DFT results

## purple gold (AuAl$_{2}$)
LDA (VWN) results
density of states within about 0.2 eV of the Fermi level: 0.305 states/eV per atom
mean Fermi velocity: 10.89 10⁵ m/s

## Cu2 Pt3 Ti1 (Cmmm)
HISS+SOC results
density of states within about 0.2 eV of the Fermi level: 0.264 states/eV per atom

## B6 Cr1 V2 (P6/mmm)
GGA-PBEsol results
density of states within about 0.2 eV of the Fermi level: 0.470 states/eV per atom
spin polarisation near the Fermi level: 8.79 %
largest spin moment on one atom: 0.930 μB

## MoS2 (R-3m)
rVV10 results
density of states within about 0.2 eV of the Fermi level: 0.513 states/eV per atom
mean Fermi velocity: 3.241 10⁵ m/s

## Sr2Ga2Bi (Cmmm), on the lattice of Sr2Sn2Bi
BLYP results
density of states within about 0.2 eV of the Fermi level: 0.663 states/eV per atom

## Cl2 F2 K1 Mn1 (P4/mmm)
vdW-DF-cx results
density of states within about 0.2 eV of the Fermi level: 0.138 states/eV per atom
spin polarisation near the Fermi level: 100 %
largest spin moment on one atom: 3.675 μB

## TaS2, sheet, +2.4% uniaxial strain in its plane, at right angles to a shortest lattice vector, other dimensions held
GGA-PBEsol results
density of states within about 0.2 eV of the Fermi level: 0.777 states/eV per atom
energy relative to the unstrained cell: 6.553 meV/atom
uniaxial stress, positive in tension: 2.830 N/m

## Cu1 Ni1 Pd4 Sn2 (Pmmm), shear strain of +3% between the [010] and [001] directions
MS-PBEl results
density of states within about 0.2 eV of the Fermi level: 0.386 states/eV per atom

## NbCo2Pt (P4/mmm)
GGA-PBEsol results
density of states within about 0.2 eV of the Fermi level: 0.542 states/eV per atom
mean Fermi velocity: 3.058 10⁵ m/s
spin polarisation near the Fermi level: -34.04 %
shear modulus (Hill average): 147.4 GPa
Young's modulus (Hill average): 373.4 GPa
elastic constant C11: 429.3 GPa

## In1 La2 O2 (I4/mmm), +0.8% isotropic strain within the (001) plane
HSEsol results
density of states within about 0.2 eV of the Fermi level: 0.622 states/eV per atom
energy relative to the unstrained cell: 1.240 meV/atom
mean in-plane stress, positive in tension: 0.885 GPa

## As1 Mn1 Mo1 (P4/nmm)
DFT-LDA results
remark: not the ground state
density of states within about 0.2 eV of the Fermi level: 0.895 states/eV per atom
spin polarisation near the Fermi level: -1.99 %
largest spin moment on one atom: 2.482 μB
magnetocrystalline anisotropy (positive for an easy axis): -0.139 meV/atom
magnetocrystalline anisotropy per volume (positive for an easy axis): -1.491 MJ/m³
orbital moment of the most magnetic element: 0.043 μB

## Ag1 Cu5 Ni2 (Pmm2)
AM05 results
density of states within about 0.2 eV of the Fermi level: 0.507 states/eV per atom